Simulation summary

At the PBEsol level, Sn replacing W at a ⟨100⟩ dislocation of edge character in W (Im3̄m, No. 229) (Burgers vector ⟨100⟩, line along ⟨011⟩, glide plane (011), one defect per 8.9 Å of line) shows a Sn nearest-neighbour distance in bulk of 2.79 Å and a Lowdin charge of Sn, bulk of -0.30 e.